We ran optB86b-vdW on a (110)-oriented surface of TaMn2Si (tantalum manganese silicide) (Fm-3m) (8.2 Å thick film) and found that its net spin moment is 0.44 μB per atom.